Calculations on Pd at the Σ7 (321)[$\bar{1}$11] symmetric tilt grain boundary in bcc Mo (solute swapped for a Mo atom 0.8 Å from the plane of the boundary, one per 0.93 nm² of boundary area) with r2SCAN meta-GGA (remark: this method missed its lab check) yield a segregation energy from a substitutional site in bulk Mo (negative if bound) of -0.81 eV.